Calculated properties

Task: estimate the ωB97M-V/SMD//B3LYP-D4 result for the oxidation of SiHF2-SiH3 (a cluster analogue of silicon) at its Si-Si linkage by H2O2 plus HF in aqueous media (3 further explicit waters, etchant at 1 mol/L, its parts already together, multistep oxidation) (remark: this method missed its lab check).
Answer: overall free-energy barrier ΔG‡ (25 °C, largest climb from the reactants or any earlier minimum) 58.2 kJ mol⁻¹ and log10 of the per-bond transition state theory rate in s⁻¹ at 25 °C with 1 M preformed etchant complex 2.6

Task: estimate the ωB97M-V/C-PCM//B3LYP-D4 result for the aqueous cleavage of the Si-N bond of Si(SiH3)3-NHSiH3 (a cluster model of silicon-rich nitride) by acid hydrolysis with H3O⁺ (3 further explicit waters, etchant at 1 mol/L, associative path) (remark: this method missed its lab check; rough, as its top isn't a saddle; ωB97M-V's Si-N barriers are far below those from measured etch rates).
Answer: overall free-energy barrier ΔG‡ (25 °C, largest climb from the reactants or any earlier minimum) 43.0 kJ mol⁻¹ and lg(k/s⁻¹) per bond from Eyring theory at 25 °C and c(etchant) = 1 mol/L 5.3

Task: estimate the LC-ωPBE-D3(BJ)/SMD//B3LYP-D4 result for the aqueous cleavage of the Si-Si bond of SiH2(OH)-SiH3 (a cluster model of silicon) by HF2⁻ with NH4⁺ (3 further explicit waters, etchant at 1 mol/L, its parts already together, an alternative to the lowest path found, associative path) (remark: this method missed its lab check).
Answer: overall free-energy barrier ΔG‡ (25 °C, largest climb from the reactants or any earlier minimum) 99.5 kJ mol⁻¹

Task: estimate the ωB97M-V/C-PCM//B3LYP-D4 result for the aqueous cleavage of the Si-Sb bond of SiH2(OH)-SbH2 (a cluster model of antimony-doped silicon) by OH⁻ with N(CH3)4⁺ (3 further explicit waters, etchant at 1 mol/L, its parts already together, direct path with no adduct) (remark: this method missed its lab check).
Answer: overall free-energy barrier ΔG‡ (25 °C, largest climb from the reactants or any earlier minimum) 45.9 kJ mol⁻¹ and log10 of the per-bond transition state theory rate in s⁻¹ at 25 °C with 1 M preformed etchant complex 4.8

Q: What does DLPNO-CCSD(T)/CBS//B3LYP-D4 plus ωB97M-V/SMD solvation give for wet-etch acid hydrolysis of the Si-C bond of Si(OH)3-C2H5 by H3O⁺ in water (cluster model of a low-κ film as made or after plasma) (3 further explicit waters, etchant at 1 mol/L, an alternative to the lowest path found, direct path with no adduct) (remark: this method missed its lab check; probably too high, as the hydronium must stay beside the bond)?
A: The overall free-energy barrier ΔG‡ (25 °C, largest climb from the reactants or any earlier minimum) is 190.6 kJ mol⁻¹.

Task: estimate the r2SCAN-D4/SMD//B3LYP-D4 result for the aqueous cleavage of the Si-H bond of Si-H at a corner of a ten-atom cage cut from silicon and capped with H, as on a (111) face (a cluster model of silicon) by water (helped by H3PO4) (3 further explicit waters, etchant at 1 mol/L, an alternative to the lowest path found, direct path with no adduct) (remark: this method missed its lab check).
Answer: overall free-energy barrier ΔG‡ (25 °C, largest climb from the reactants or any earlier minimum) 141.1 kJ mol⁻¹

Q: What does ωB97M-V/SMD//B3LYP-D4 give for acid hydrolysis of the Nb–N bond by aqueous H3O⁺ in the NbO(OH)2-NHNbO(OH)2 cluster model of an oxidized niobium nitride surface (3 further explicit waters, etchant at 1 mol/L, hydrolysis) (remark: this method missed its lab check; the metal has fewer neighbors than in many solids, so may react far more easily than its film; the metal may hold too few waters; ωB97M-V's barriers on metals are below measured ones; forms with a further bridge, which can be much lower, were left out)?
A: The overall free-energy barrier ΔG‡ (25 °C, largest climb from the reactants or any earlier minimum) is 24.3 kJ mol⁻¹ and the lg(k/s⁻¹) per bond from Eyring theory at 25 °C and c(etchant) = 1 mol/L is 8.5.

Q: What does LC-ωPBE-D3(BJ)/SMD//B3LYP-D4 give for the splitting of Ge(OH)2F-OSiH3 (model cluster for the oxide of SiGe) at its Ge–O bond with OH⁻ as the etchant in aqueous medium (3 further explicit waters, etchant at 1 mol/L, an alternative to the lowest path found, associative path) (remark: this method missed its lab check)?
A: The overall free-energy barrier ΔG‡ (25 °C, largest climb from the reactants or any earlier minimum) is 49.7 kJ mol⁻¹.

Q: What does ωB97M-V/SMD//B3LYP-D4 give for the aqueous cleavage of the Ge-Ge bond of GeH(GeH3)(OH)-GeH3 (a cluster model of germanium) by acid hydrolysis with H3O⁺ (3 further explicit waters, etchant at 1 mol/L, direct path with no adduct) (remark: this method missed its lab check; probably too high, as the hydronium must stay beside the bond; ωB97M-V's barriers for Ge and SiGe are far above those from measured etch rates)?
A: The overall free-energy barrier ΔG‡ (25 °C, largest climb from the reactants or any earlier minimum) is 168.7 kJ mol⁻¹, the lg(k/s⁻¹) per bond from Eyring theory at 25 °C and c(etchant) = 1 mol/L is -16.8 and the log10 k_Eyring (second order, per bond, k in L mol⁻¹ s⁻¹, dilute limit, 25 °C) is -16.8.

Q: What does r2SCAN-D4/SMD//B3LYP-D4 give for the cleavage of the Si–O bond by HF in water for the SiF3-OSiH3 cluster model of SiO2 (no further explicit waters, etchant at 1 mol/L, associative path) (remark: this method missed its lab check)?
A: The overall free-energy barrier ΔG‡ (25 °C, largest climb from the reactants or any earlier minimum) is 92.6 kJ mol⁻¹ and the lg(k/s⁻¹) per bond from Eyring theory at 25 °C and c(etchant) = 1 mol/L is -3.4.

Task: estimate the ωB97M-V/SMD//B3LYP-D4 result for H3PO4-mediated water attack that cleaves the Si–O bond of Si(CH3)3-OH (a molecular model of a low-κ organosilicate) in aqueous solution (3 further explicit waters, etchant at 1 mol/L, associative path) (remark: this method missed its lab check).
Answer: overall free-energy barrier ΔG‡ (25 °C, largest climb from the reactants or any earlier minimum) 76.7 kJ mol⁻¹, lg(k/s⁻¹) per bond from Eyring theory at 25 °C and c(etchant) = 1 mol/L -0.6 and log10 k_Eyring (second order, per bond, k in L mol⁻¹ s⁻¹, dilute limit, 25 °C) -0.6

Task: estimate the r2SCAN-D4/SMD//B3LYP-D4 result for the cleavage of the W–O bond by HF in water for the WO2(OH)-OWO2OH cluster model of WO3 (1 further explicit water, etchant at 1 mol/L, a path on which the metal first binds the new group) (remark: this method missed its lab check; the vibrations don't confirm a saddle; the metal has fewer neighbors than in many solids, so may react far more easily than its film; the metal may hold too few waters; ωB97M-V's barriers on metals are below measured ones; forms with a further bridge, which can be much lower, were left out).
Answer: overall free-energy barrier ΔG‡ (25 °C, largest climb from the reactants or any earlier minimum) 48.5 kJ mol⁻¹ and lg(k/s⁻¹) per bond from Eyring theory at 25 °C and c(etchant) = 1 mol/L 4.3

Task: estimate the LC-ωPBE-D3(BJ)/SMD//B3LYP-D4 result for the Si(NHSiH3)2(NH2)-NH2 + HF reaction in water (Si–N bond breaking, silicon nitride cluster model) (3 further explicit waters, etchant at 1 mol/L, an alternative to the lowest path found, associative path) (remark: this method missed its lab check; ωB97M-V's Si-N barriers are far below those from measured etch rates).
Answer: overall free-energy barrier ΔG‡ (25 °C, largest climb from the reactants or any earlier minimum) 26.4 kJ mol⁻¹

Task: estimate the LC-ωPBE-D3(BJ)/SMD//B3LYP-D4 result for the aqueous cleavage of the Si-N bond of Si(OH)3-NHSiH3 (a cluster model of silicon nitride) by HF (6 further explicit waters, etchant at 1 mol/L, associative path) (remark: this method missed its lab check; ωB97M-V's Si-N barriers are far below those from measured etch rates).
Answer: overall free-energy barrier ΔG‡ (25 °C, largest climb from the reactants or any earlier minimum) 53.3 kJ mol⁻¹ and lg(k/s⁻¹) per bond from Eyring theory at 25 °C and c(etchant) = 1 mol/L 3.5

Task: estimate the LC-ωPBE-D3(BJ)/SMD//B3LYP-D4 result for the aqueous cleavage of the Ge-Ge bond of Ge(GeH3)(OH)F-GeH3 (a cluster model of germanium) by HF (3 further explicit waters, etchant at 1 mol/L, an alternative to the lowest path found, associative path) (remark: this method missed its lab check; ωB97M-V's barriers for Ge and SiGe are far above those from measured etch rates).
Answer: overall free-energy barrier ΔG‡ (25 °C, largest climb from the reactants or any earlier minimum) 160.2 kJ mol⁻¹

Task: estimate the ωB97M-V/SMD//B3LYP-D4 result for the aqueous cleavage of the Si-O bond of Si(OH)2F-OSi(OH)3 (a cluster model of SiO2) by H3PO4 (2 further explicit waters, etchant at 1 mol/L, associative path) (remark: this method missed its lab check).
Answer: overall free-energy barrier ΔG‡ (25 °C, largest climb from the reactants or any earlier minimum) 50.3 kJ mol⁻¹, lg(k/s⁻¹) per bond from Eyring theory at 25 °C and c(etchant) = 1 mol/L 4.0 and log10 k_Eyring (second order, per bond, k in L mol⁻¹ s⁻¹, dilute limit, 25 °C) 4.2